We ran GGA-PBEsol on C1 Ge1 Si5 Sn1 (space group P222) and found that its electronic density of states near the Fermi level (within about 0.4 eV) is 0.224 states/eV per atom, its Voigt–Reuss–Hill shear modulus is 46.80 GPa, its Hill Young's modulus EH is 120.3 GPa, its maximum zone-centre vibrational frequency of the computational cell is 561.2 1/cm, its Poisson's ratio (Hill) is 0.286 and its empirically estimated Vickers hardness is 7.067 GPa. We ran HSE on the point defect Ti_Zr in Al3 Au2 Hf2 Ir1 Zr1 (space group Amm2) (1 in 4) and found that its electronic density of states near the Fermi level (within about 0.4 eV) is 0.401 states/eV per atom.